First-principles data

HSE06+D3(BJ)//r2SCAN+rVV10 predicts that a single Zn adatom on bare MgO(100) (unreacted with the surface) (remark: the same calculation in r2SCAN+rVV10 missed its lab check) has an adsorption energy relative to the isolated gas-phase atom (positive = exothermic) of 0.31 eV.